First-principles data

Task: estimate the RPBE//r2SCAN+rVV10 result for the etch step (*Si)SiI3 → *SiI + SiI2(g) (SiI2 leaving; once the site has reacted with 2 HI) on Si(100)-(2×1), with one H on each dimer atom (1.18 nm² cell) (remark: not checked against measurements; may include the relief of strain in an etched pit).
Answer: E(adsorbed products) − E(reactants), before desorption 0.39 eV